Simulation summary

Crystal & Space group & Case & Method & Remark & Isotropic ¹⁷⁷Hf hyperfine coupling a [MHz] & Axial ¹⁷⁷Hf hyperfine coupling b (A∥ = a + 2b) [MHz] \\
\hline
HfSiO4 & I41/amd & vacancy of Si, charge -2, spin 1, about C2 symmetry, nucleus: Hf with 8 O at 2.05 to 2.27 Å, 2.05 Å from the atom with the most spin, mean of 2 alike & r2SCAN on HSE06 geometries & this charge is never the stable one; the isotropic part lacks core polarization & -3.94 & 1.34 \\
monoclinic HfO2 & P21/c & interstitial Fe, charge +1, spin 3/2, about Ci symmetry, nucleus: Hf with 7 O at 2.04 to 2.24 Å, 3.8 Å from the atom with the most spin, mean of 2 alike & HSE06 & hardly checked against measurements for such a metal; the isotropic part lacks core polarization & 1.77 & 0.19 \\
monoclinic ordered Hf$_{0.5}$Zr$_{0.5}$O$_2$ & Pc, monoclinic & germanium atom occupying a hafnium lattice site (GeHf), polar orthorhombic phase, Hf and Zr in alternate (001) planes, charge +1, spin 1/2, about C1 symmetry, nucleus: Hf with 7 O at 2.01 to 2.60 Å, 2.6 Å from the atom with the most spin & PBEsol on HSE06 geometries & the isotropic part lacks core polarization & -6.25 & 0.31 \\